Within DFT (PBEsol), the point defect Sn_Zn (site 2 of 2) in MgO4Zn3 in Cmmm (substituted fraction x = 1/12) is found to have a ΔE_sub of 2.33 eV.
Within DFT (r2SCAN), AsGa3NSb in Imm2 is found to have a volume of 20.1 Å³/atom.
Fe3Ni5Pt2(110) in P4/mmm (5.5 Å thick film) was studied in DFT (r2SCAN), where its electron work function equals 4.85 eV.
The neutral point defect Ge_Mn in CuGe2MnY in I-4m2 (25 atoms per supercell) was studied in hybrid DFT (HSE06), where its electronic density of states near the Fermi level (within about 0.4 eV) equals 0.288 states/eV per atom, its spin polarization ratio near the Fermi energy equals -32.23 %, its net μ_spin per cell equals 14.52 μ_B and its maximum site-projected spin moment equals 3.899 μ_B.
Within SOGGA, Sr2Rh4InAs3 in C222 is found to have an electronic density of states near the Fermi level (within about 0.4 eV) of 0.615 states/eV per atom.
The neutral point defect Va_Ga (next to 6 Ga, 3 Hf and 3 V) in Ga2HfN2V3 in P3m1 (32 atoms per supercell) was studied in HSE12s, where its electronic density of states near the Fermi level (within about 0.4 eV) equals 0.487 states/eV per atom.
Within hybrid DFT (HSE06), the point defect F_N (site 1 of 3) in N5Zr6 in C2/m (substituted fraction x = 1/15) is found to have an electronic density of states near the Fermi level (within about 0.4 eV) of 0.299 states/eV per atom.
CdPbSn2Te4 in Pmmm was studied in DFT (PBEsol), where its bulk elastic modulus equals 48 GPa.